DFT results

Calculations on Ta (Im-3m) (compare: structure) with RPBE against the same structure relaxed again yield a DFT-RPBE total energy minus that of the lower structure reported for this attempt of 9 meV atom⁻¹.